{"formula": "the reaction Mo(C6H6)(CO)* → Mo(CO)* + C6H6* on Mo(110) precovered with 8.0 O per nm²", "case": "1.12 nm² cell", "xc": "optB88-vdW//rev-vdW-DF2", "remark": "the same calculation in rev-vdW-DF2 missed its lab check on clean surfaces' barriers; the barrier may be too high, as the path starts above the reactants' lowest state; the layer rearranges into a higher form than its reference, and a lower one may exist; only an estimate, as no saddle converged; it binds differently on the clean surface", "transition-state destabilisation relative to the clean surface, both energies referenced to the gas (positive = less stable) [eV]": 2.61}
{"formula": "reaction AlH3(N(CH3)3)* → AlH3* + N(CH3)3* on Al/Ni-terminated NiAl(110) precovered with 6.4 Cl per nm²", "case": "supercell area of 0.94 nm²", "xc": "r2SCAN+rVV10//rev-vdW-DF2", "remark": "the same calculation in rev-vdW-DF2 missed its lab check on clean surfaces' barriers; the search may have missed a lower arrangement of the layer; only an estimate, as no saddle converged; the clean surface's value is doubtful", "transition-state destabilisation relative to the clean surface, both energies referenced to the gas (positive = less stable) [eV]": 0.03}
{"formula": "reaction H2* → 2 H* on Ni/Si-terminated NiSi(111) precovered with 5.2 H per nm²", "case": "supercell area of 1.16 nm²", "xc": "optB88-vdW//rev-vdW-DF2", "remark": "the same calculation in rev-vdW-DF2 missed its lab check on clean surfaces' barriers; the layer rearranges into a higher form than its reference, and a lower one may exist; the search may have missed a lower arrangement of the layer; it binds differently on the clean surface", "transition-state destabilisation relative to the clean surface, both energies referenced to the gas (positive = less stable) [eV]": 0.48}
{"formula": "reaction Al(N(CH3)3)* → Al* + N(CH3)3* on Rh(111) precovered with 9.9 AlCl per nm²", "case": "supercell area of 1.01 nm²", "xc": "rev-vdW-DF2", "remark": "this method missed its lab check on clean surfaces' barriers; the saddle has no imaginary mode on a rigid slab; the surface itself rearranges; the layer rearranges into a higher form than its reference, and a lower one may exist; it binds differently on the clean surface", "transition-state destabilisation relative to the clean surface, both energies referenced to the gas (positive = less stable) [eV]": 1.65}
{"formula": "reaction Ir(C2H4)2(acac)* → Ir(C2H4)(acac)* + C2H4* on Ir(211) precovered with 4.4 Al per nm²", "case": "1.82 nm² cell, acac: acetylacetonate", "xc": "optB88-vdW//rev-vdW-DF2", "remark": "the same calculation in rev-vdW-DF2 missed its lab check on clean surfaces' barriers; DFT didn't follow the whole path; the clean surface's value is doubtful; it binds differently on the clean surface", "transition-state destabilisation relative to the clean surface, both energies referenced to the gas (positive = less stable) [eV]": -0.03}
{"formula": "reaction Al(CH3)3* → Al(CH3)2* + CH3* on Al-terminated θ-CuAl2(001) precovered with 2.2 dmap per nm²", "case": "1.83 nm² cell, dmap: 1-dimethylamino-2-propoxide", "xc": "RPBE//rev-vdW-DF2", "remark": "the surface itself rearranges; the layer rearranges into a higher form than its reference, and a lower one may exist; getting through the layer probably has a higher barrier; it binds differently on the clean surface; the clean surface's cell may differ in width", "transition-state destabilisation relative to the clean surface, both energies referenced to the gas (positive = less stable) [eV]": 0.96}
{"formula": "the reaction RhH(PF3)4* → RhH(PF3)3* + PF3* on Si-terminated MnP-type RhSi(011) (axes b < a < c) precovered with 5.1 I per nm²", "case": "1.58 nm² cell", "xc": "rev-vdW-DF2", "remark": "this method missed its lab check on clean surfaces' barriers; the layer rearranges into a higher form than its reference, and a lower one may exist; the search may have missed a lower arrangement of the layer; the clean surface was searched harder than the layer; it binds differently on the clean surface", "transition-state destabilisation relative to the clean surface, both energies referenced to the gas (positive = less stable) [eV]": 0.79}
{"formula": "Br loss from MoO2Br2* to give MoO2Br* and Br* on the Si-terminated (112) facet of tetragonal-phase MoSi2 already carrying 12.1 O adatoms per nm²", "case": "supercell area of 1.24 nm²", "xc": "rev-vdW-DF2", "remark": "this method missed its lab check on clean surfaces' barriers; the layer has a lower arrangement that the search missed; the surface itself rearranges; the layer rearranges into a higher form than its reference, and a lower one may exist; may include a further rebuilding of the surface; it binds differently on the clean surface", "transition-state destabilisation relative to the clean surface, both energies referenced to the gas (positive = less stable) [eV]": 3.32}
{"formula": "reaction Sc(cyclo[CCHCHCHCH])* → Sc* + cyclo[CCHCHCHCH]* on Al/Sc-terminated Al3Sc(111) precovered with 10.3 N per nm²", "case": "supercell area of 1.16 nm²", "xc": "r2SCAN+rVV10//rev-vdW-DF2", "remark": "the same calculation in rev-vdW-DF2 missed its lab check on clean surfaces' barriers; the barrier may be far too high, as the path may not begin at the reactant's lowest pose; the saddle has no imaginary mode on a rigid slab; the surface itself rearranges; the layer rearranges into a higher form than its reference, and a lower one may exist; may include a further rebuilding of the surface", "transition-state destabilisation relative to the clean surface, both energies referenced to the gas (positive = less stable) [eV]": -2.63}
{"formula": "NH3* dissociation to NH2* and H* on the Ru(0001) surface with 1.3 preadsorbed EtCp ligands per nm²", "case": "supercell area of 1.59 nm²", "xc": "r2SCAN+rVV10//rev-vdW-DF2", "remark": "the same calculation in rev-vdW-DF2 missed its lab check on clean surfaces' barriers; the clean surface's cell may differ in width", "transition-state destabilisation relative to the clean surface, both energies referenced to the gas (positive = less stable) [eV]": 0.28}
{"formula": "TiSi2(111) surface reaction Si3H8* → SiH3SiHSiH3* + H* (C54 structure, Si-terminated slab, 10.3 at./nm² of preadsorbed Cl)", "case": "supercell area of 1.36 nm²", "xc": "RPBE//rev-vdW-DF2", "remark": "the layer has a lower arrangement that the search missed; the surface itself rearranges; counts from the reactant's rearranged layer; the top may be too high, as its layer is in a higher form than the reactant's; may include a further rebuilding of the surface; the clean surface was searched harder than the layer; it binds differently on the clean surface; the clean surface's value is doubtful", "transition-state destabilisation relative to the clean surface, both energies referenced to the gas (positive = less stable) [eV]": 2.91}
{"formula": "reaction Co(CO)2* → Co(CO)* + CO* on Co/Si-terminated CoSi(100) precovered with 8.5 SiCl per nm²", "case": "supercell area of 1.17 nm²", "xc": "rev-vdW-DF2", "remark": "this method missed its lab check on clean surfaces' barriers; the layer rearranges into a higher form than its reference, and a lower one may exist; the search may have missed a lower arrangement of the layer; only an estimate, as no saddle converged; the clean surface's value is doubtful", "transition-state destabilisation relative to the clean surface, both energies referenced to the gas (positive = less stable) [eV]": 0.96}